First-principles data

SevenNet-l3i5 (machine-learned potential) predicts that GaAlNAs (P3m1) (+2% biaxial strain in the (0001) plane) has an average volume per atom of 17.3 Å3/atom.
PBE gives NbMo (Pm3̄m) a mass density of 9.309 g/cm^3, a mean nearest-neighbour distance of 2.797 Å, an a-axis length of 3.230 Å and an avg. NN distance at the Nb site (8 neighbors) of 2.797 Å.
PBEsol gives HfWCo (Fmmm) (+1.5% biaxial strain in the (100) plane) an a-axis length of 4.852 Å, a cell parameter along the b axis of 8.679 Å, a lattice parameter c of 8.768 Å, a mass density of 15.16 g/cm^3, a mean nearest-neighbour distance of 2.552 Å and a smallest first-neighbour distance of cobalt of 2.426 Å.
PET-MAD-S 1.6 (machine-learned potential) predicts that In₃PSb₂ (I4̄m2) (+0.5% biaxial strain in the (001) plane) has a softest optical mode frequency at q = 0 (negative if unstable) of 43.33 1/cm.